First-principles data

Q: What does HSE give for Fe4O5F3 (space group Pc)?
A: The calculated bandgap is 2.09 eV.

Task: estimate the r²SCAN result for RbNaYF5 (space group C2/c).
Answer: effective mass of electrons 0.61 m_e

Q: What does r²SCAN+U give for Sr2NiSbO6 (space group C2/m)?
A: The Sr 4d PDOS at E_F (states/eV/Sr atom) is 0.001, the Ni 3d PDOS at E_F (states/eV/Ni atom) is 0.050, the Sb 5s PDOS at E_F (states/eV/Sb atom) is 0.003, the Sb 5p PDOS at E_F (states/eV/Sb atom) is 0.001 and the O 2p PDOS at E_F (states/eV/O atom) is 0.025.

Q: What does r²SCAN+rVV10 give for C4H2F2N2O3 (space group P212121)?
A: The c-axis hole mass m_h,c is 7.3 m_e, the hole effective mass along the b axis is 8.0 m_e and the hole effective mass along the a axis is 28 m_e.

Task: estimate the HSE result for KNi2(SeO4)2(OH)·H2O (space group Cm).
Answer: calculated bandgap 4.69 eV

Q: What does r²SCAN give for BaCePb (space group P4/nmm)?
A: The atomic volume is 40.0 A^3/atom.

Task: estimate the r²SCAN result for Rb3KSb2O5 (space group Cm).
Answer: E_form -1.65 eV/atom

Q: What does HSE give for C12H16MoO7P (space group P-1)?
A: The calculated smallest valence-to-conduction band separation at the same k-point is 3.18 eV and the calculated band gap including spin-orbit coupling is 3.17 eV.